Computed values

1. Ga2AlN3 (010) (Imm2), slab thickness = 4.8 Å: r2SCAN electron affinity 3.97 eV
2. Al2Ga4Se3S3, nanosheet: r2SCAN (remark: doubtful) mean electron effective mass 0.53 electron masses